{"formula": "B4 zinc oxide", "case": "S(O) center, charge +1, spin 1/2, about C1 symmetry, nucleus: Zn with 3 O at 1.93 to 1.94 Å and 1 S at 2.28 Å, 2.28 Å from the atom with the most spin, the lower in isotropic coupling's size of 2 such", "xc": "r2SCAN on HSE06 geometries", "remark": "this charge is never the stable one; not fully relaxed; probably depends on the cell's size; sensitive to the k-mesh", "C_Q(⁶⁷Zn) [MHz]": 18.4, "site spin magnetisation (Voronoi-cell integration) [electrons]": 0.015}